Computed values

Calculations on the zirconium titanium tin sulfide ZrTiSnS6 (space group P3m1) (on the lattice of ZrTiSnSe6) with vdW-DF3-opt1 yield a computed E_gap of 0.48 eV.

With sX-LDA, we obtain for BGaP2 (space group P3m1) a computed E_gap of 0.65 eV.

With SCAN+rVV10, we obtain for the V-Ir compound V8Ir (space group I4/mmm) a DOS within ~0.2 eV of EF of 1.072 states/eV per atom.

With PET-OMAD-S (machine-learned potential), we obtain for GeMoSi3W (space group P4/mmm) a modulus of rigidity (Hill average) of 154.9 GPa, an E_VRH of 369.5 GPa, a C11 of 365.7 GPa, a C12 of 115.5 GPa, a C13 of 96.04 GPa and a C33 of 460.4 GPa.

Calculations on the cesium vanadium telluride CsVTe3 (space group C222_1) (on the lattice of CsVSe3) with rev-vdW-DF2 yield a DOS within ~0.2 eV of EF of 0.285 states/eV per atom.

Experimentally, unstrained Se2Sn (CdI2 type (C6), P-3m1) has a = 3.811 Å. Experimentally, unstrained Se2Sn (trigonal, P-3m1) has a density of 6.01 g/cm³. With r2SCAN+D3(BJ), we obtain for 1T-Se2Sn (space group P-3m1) (+2.25% uniaxial strain along [1-100]) a unit-cell parameter a of 3.885 Å, a unit-cell parameter c of 6.177 Å, a density of 5.768 g/cc, a mean nearest-neighbour distance of 2.710 Å, a min. Sn–1NN distance of 2.710 Å and a longest Sn–neighbour distance in the first coordination sphere of 2.744 Å.

Calculations on the calcium platinum gallium oxide Ca2PtGaO6 (space group R-3) (at 8 GPa) with DFT (r2SCAN) yield a computed E_gap of 0.00 eV.

With DFT (r2SCAN), we obtain for the yttrium zirconium nitride Y2ZrN3 (space group P-3m1) (at 16 GPa) a DOS within ~0.2 eV of EF of 0.172 states/eV per atom.

Calculations on the Cu-Al compound Cu7Al (space group P-6m2) with DFT-PBEsol yield an electrical resistivity at 300 K of 3.6 uOhm cm.

Calculations on the Ba-Pt-Au compound BaPt2Au4 (space group I4/mmm) with DFT-PBEsol yield an E_form of -0.32 eV per atom.

Calculations on BaSbAsO6 (space group P312) (at 4 GPa) with DFT-PBEsol yield a lowest zone-centre optic mode frequency (negative when imaginary) of 105.2 cm-1.

With WC, we obtain for the vanadium iron oxide VFeO3 (space group R3) a DOS within ~0.2 eV of EF of 0.850 states/eV per atom, a spin polarization near EF of 12.60 % and a maximum spin magnetic moment on a single atom of 3.355 Bohr magnetons.

With r2SCAN+SOC, we obtain for the La-Y-Pt-Cu compound LaYPtCu (space group Amm2) a computed E_gap of 0.00 eV.

Calculations on C4SiTa2Ti (space group P3m1) with DFT (r2SCAN) yield a unit-cell parameter a of 3.290 Å, a unit-cell parameter c of 11.04 Å, a density of 7.798 g/cc and a mean nearest-neighbour distance of 1.992 Å.

In experiments on unstrained CdSe (P63mc), the band gap is 1.74 eV (300 K). Calculations on CdSe (space group P42/mnm) (+1.2% shear strain between [110] and [001]) with SCAN yield a computed Eg^dir of 1.086 eV.

Calculations on Zn2CdS2Se (space group Cmc21) with DFT (r2SCAN) yield an average volume per atom of 22.3 Å3/atom.